Computed values

r2SCAN-D4//PBE0-D3(BJ) predicts that the gas-phase reaction SiH4 → SiH3 + H has a bond dissociation enthalpy at 298 K of 366.0 kJ/mol.

CCSD(T)//PBE0-D3(BJ) predicts that the gas-phase reaction SF6 → SF5 + F (remark: not checked against measurements) has a bond dissociation enthalpy at 298 K of 436.9 kJ/mol.

r2SCAN-D4//PBE0-D3(BJ) predicts that the gas-phase reaction Ru(dmpd)2 → Ru(dmpd) + dmpd (dmpd: 2,4-dimethylpentadienyl) (remark: not checked against measurements) has a bond dissociation enthalpy at 298 K of 444.6 kJ/mol.

CCSD(T)//PBE0-D3(BJ) gives the gas-phase reaction Ga(CH2tBu)Cl2 → GaCl2 + CH2tBu (remark: not checked against measurements) a bond dissociation enthalpy at 298 K of 315.6 kJ/mol.

ωB97M-V//PBE0-D3(BJ) predicts that the gas-phase reaction MoH4 → MoH3 + H (remark: not checked against measurements) has a bond dissociation enthalpy at 298 K of 243.3 kJ/mol, a Gibbs energy of reaction at 298 K and 1 bar of 207 kJ/mol, a Gibbs energy of reaction at 500 K and 1 bar of 181 kJ/mol and a Gibbs energy of reaction at 700 K and 1 bar of 155 kJ/mol.

ωB97M(2)//PBE0-D3(BJ) gives the gas-phase reaction ZrMeCl3 → ZrCl3 + Me (remark: not checked against measurements) a bond dissociation enthalpy at 298 K of 293.4 kJ/mol.

ωB97M-V//PBE0-D3(BJ) predicts that the gas-phase reaction InMe(OH)2 → In(OH)2 + Me (remark: not checked against measurements) has a bond dissociation enthalpy at 298 K of 264.7 kJ/mol, a Gibbs energy of reaction at 298 K and 1 bar of 222 kJ/mol, a Gibbs energy of reaction at 500 K and 1 bar of 192 kJ/mol and a Gibbs energy of reaction at 700 K and 1 bar of 162 kJ/mol.

ωB97M-V//PBE0-D3(BJ) gives the gas-phase reaction Hf(NMe2)3(OtBu) → Hf(NMe2)2(OtBu) + NMe2 (remark: not checked against measurements) a bond dissociation enthalpy at 298 K of 391.3 kJ/mol, a Gibbs energy of reaction at 298 K and 1 bar of 334 kJ/mol, a Gibbs energy of reaction at 500 K and 1 bar of 294 kJ/mol and a Gibbs energy of reaction at 700 K and 1 bar of 255 kJ/mol.